galena (PbS), Ni(Pb) defect, 1 in 16; r²SCAN+rVV10; total magnetic moment per cell: 2 μ_B; max. atomic spin moment ms: 1.398 μ_B
Y2Sc3InN6 (Pmm2), neutral V(Sc) defect (site 3 of 3), 24-atom cell; DFT-r2SCAN (remark: doubtful: the moment doesn't fit the electron count, so bands are partly filled on this k-mesh); total magnetic moment per cell: 2.657 μ_B; max. atomic spin moment ms: 0.385 μ_B
beta-B2O3 (Cmc21), P(O) defect (3-fold site), 1 in 18; r²SCAN+D3(BJ)-ATM; total magnetic moment per cell: 1 μ_B; max. atomic spin moment ms: 0.318 μ_B
Cs2SrMnBr6 (P-3m1), neutral Sr(i) defect, 30-atom cell; DD-r²SCANH; total magnetic moment per cell: 15 μ_B; max. atomic spin moment ms: 4.741 μ_B
rock-salt tin(II) selenide (Fm-3m, No. 225), rhenium replacing tin, 1 in 16; DFT-r2SCAN (remark: doubtful: the moment doesn't fit the electron count, so bands are partly filled on this k-mesh); total magnetic moment per cell: 1.716 μ_B; max. atomic spin moment ms: 1.384 μ_B
In3GaN4 (P-4m2), Pb(Ga) defect, 1 in 8; DFT (LDA) (remark: doubtful: the moment doesn't fit the electron count, so bands are partly filled on this k-mesh); total magnetic moment per cell: 0.750 μ_B; max. atomic spin moment ms: 0.174 μ_B
zinc-blende GaN (F-43m), Ru substituting for Ga, 1 in 16; TASK; total magnetic moment per cell: 1 μ_B; max. atomic spin moment ms: 0.661 μ_B
A15 Nb3Ir, Cr(Nb) defect, 1 in 24; DFT-PBEsol (remark: doubtful); total magnetic moment per cell: 0.928 μ_B
P2S5 (C2/c), As(S) defect (site 2 of 3), 1 in 40; rVV10; total magnetic moment per cell: 1 μ_B; max. atomic spin moment ms: 0.134 μ_B
KFeO2 (I-42d), Mn(Fe) defect, 1 in 8; PBEsol+U; total magnetic moment per cell: 1 μ_B; max. atomic spin moment ms: 4.066 μ_B
CrRuFeGe (R3m), neutral Cr-on-Fe antisite, 32-atom cell; DFT-PBEsol (remark: doubtful: the moment doesn't fit the electron count, so bands are partly filled on this k-mesh); total magnetic moment per cell: 0.814 μ_B; max. atomic spin moment ms: 1.941 μ_B
Pb8S5Se3 (Cm), Sb(Se) defect (site 3 of 3), 16.7% Sb; DFT-PBEsol (remark: doubtful); total magnetic moment per cell: 0.159 μ_B; max. atomic spin moment ms: 0.037 μ_B
In6Te2Se3S (P3m1), Pb(In) defect (site 6 of 6), 1 in 18; SCAN (remark: doubtful); total magnetic moment per cell: 0.254 μ_B; max. atomic spin moment ms: 0.035 μ_B
TaVO5 (Pnma), Ru(Ta) defect, 1 in 4; DFT-PBEsol (remark: doubtful: the moment doesn't fit the electron count, so bands are partly filled on this k-mesh); total magnetic moment per cell: 2.5 μ_B; max. atomic spin moment ms: 1.031 μ_B
InAl2BP4 (Pm), Sn(P) defect (site 4 of 4), 1 in 16; TM (remark: doubtful); total magnetic moment per cell: 0.466 μ_B; max. atomic spin moment ms: 0.099 μ_B
In3Al5PAs7 (Cm), neutral Al(As) defect (site 7 of 7), 48-atom cell; DFT (LDA) (remark: doubtful: the moment doesn't fit the electron count, so bands are partly filled on this k-mesh); total magnetic moment per cell: 1.55 μ_B; max. atomic spin moment ms: 0.509 μ_B